Computed values

We ran HSE06 with spin–orbit coupling on BaAg2GeSe2S2 (C2) and found that its undoped Seebeck coefficient with scattering by density of states (600 K) is -100 μV/K and its undoped Seebeck coefficient with scattering by density of states (900 K) is 25 μV/K.
We ran DFT (r2SCAN) on monoclinic lithium scandium diphosphate (P2_1, No. 4) (temperature: 600 K) and found that its lattice thermal conductivity within one 100 nm grain (a) is 1.7 W/(m K), its lattice thermal conductivity within one 100 nm grain (b) is 1.7 W/(m K) and its lattice thermal conductivity within one 100 nm grain (c) is 1.7 W/(m K).
We ran r²SCAN+rVV10 on rhombohedral Sn2TeAt2 (R-3m, No. 166) and found that its rms displacement along one axis at 298 K (Sn) is 0.140 Å, its rms displacement along one axis at 298 K (Te) is 0.108 Å and its rms displacement along one axis at 298 K (At) is 0.133 Å.
We ran DFT (r2SCAN) on HgCrO4 (Cmcm) (remark: without LO-TO splitting) and found that its top optical phonon is 941 cm-1.
When monoclinic W2CaO6 (C2/m, No. 12) (temperature: 600 K) is calculated with r²SCAN+U, the cubic forces at classical thermal displacements percent of harmonic is 21, the four phonon percent of heat carrying phonons scattering is 9 and the tunnelling percent of conductivity is 13.
When cubic Cu5Pd5B2 (F-43m, No. 216) is calculated with DFT (r2SCAN), the vibrational free energy (50 K) is 36 meV/atom, the vibrational free energy (100 K) is 32 meV/atom, the vibrational free energy (200 K) is 14 meV/atom, the vibrational free energy (298 K) is -14 meV/atom, the vibrational free energy (600 K) is -142 meV/atom and the vibrational free energy (1000 K) is -371 meV/atom.
We ran DFT (r2SCAN) on orthorhombic SnNiNd (Pnma, No. 62) and found that its superconducting temperature at other mu star without 4f moments (0.10) is 1.8 K and its superconducting temperature at other mu star without 4f moments (0.16) is 0.63 K.
We ran DFT (r2SCAN) on rhombohedral Al3KCs2F12 (R-3m, No. 166) (remark: has imaginary modes) and found that its most imaginary phonon frequency is -27 cm-1, its highest phonon frequency is 788 cm-1 and its highest longitudinal phonon frequency at gamma is 788 cm-1.
We ran DFT (r2SCAN) on MgMoN2 (P63/mmc) (at 300 K) and found that its lattice thermal conductivity is 55 W/(m K), its isotopically pure lattice thermal conductivity is 67 W/(m K), its lattice thermal conductivity in 100 nm grains is 29 W/(m K), its lattice thermal diffusivity is 19 mm²/s, its isochoric heat capacity is 2.90 MJ/(m³ K) and its heat capacity weighted anharmonic linewidth percent of frequency is 0.42.
When orthorhombic ZnPdIrCa2 (Imm2, No. 44) is calculated with DFT (r2SCAN), the states at Fermi level with spin-orbit coupling is 0.35 per eV per atom.
We ran DFT (r2SCAN) on ZnGaON (Pmc21) and found that its highest polar longitudinal frequency is 751 cm-1.
When CuMgScSe3 (Cmcm) is calculated with DFT (r2SCAN) (remark: without LO-TO splitting), the top optical phonon is 286 cm-1.
We ran r²SCAN with spin–orbit coupling on holes in triclinic selenium monosulfide (P1, No. 1) and found that its highest power factor over relaxation time (300 K) is 18 ×10¹⁰ W/(m K² s), its highest power factor over relaxation time (600 K) is 44 ×10¹⁰ W/(m K² s) and its highest power factor over relaxation time (900 K) is 61 ×10¹⁰ W/(m K² s).
When rhombohedral Lu4Ca3O9 (R3, No. 146) is calculated with DFT (r2SCAN), the mean on site force constant (Ca) is 126 N/m, the mean on site force constant (Lu) is 278 N/m and the mean on site force constant (O) is 160 N/m.
When monoclinic Cu3O2H2F4 (P2_1/c, No. 14) is calculated with DFT (r2SCAN), the rms displacement at 298 K (H, a) is 0.157 Å, the rms displacement at 298 K (H, b) is 0.117 Å, the rms displacement at 298 K (H, c) is 0.159 Å, the rms displacement at 298 K (F, a) is 0.121 Å, the rms displacement at 298 K (F, b) is 0.123 Å and the rms displacement at 298 K (F, c) is 0.100 Å.
We ran HSE06 with spin–orbit coupling on holes in triclinic Nb3Sc11O24 (P1, No. 1) and found that its Seebeck coefficient at 900 K (doping 1e+18 per cm³) is 806 μV/K, its Seebeck coefficient at 900 K (doping 1e+19 per cm³) is 608 μV/K, its Seebeck coefficient at 900 K (doping 1e+20 per cm³) is 410 μV/K and its Seebeck coefficient at 900 K (doping 1e+21 per cm³) is 214 μV/K.